1. Ga2SeS (P63mc): HSE06 theoretical E_gap 2.35 eV
2. LiTiIrO4 (Imma): HSE06 theoretical E_gap 1.97 eV
3. KTlF4 (I41/amd): HSE06 theoretical E_gap 3.52 eV
4. KCu2F6 (Ima2): r2SCAN theoretical E_gap 0.00 eV
5. palladium(II) bromide (Pnnm): HSE06 theoretical E_gap 1.79 eV
6. BaCuSb (P63/mmc): HSE06 theoretical E_gap 0.17 eV
7. AlGeSe (P63mc): HSE06 theoretical E_gap 1.35 eV
8. MgAu2O6 (P-31m): HSE06 theoretical E_gap 2.35 eV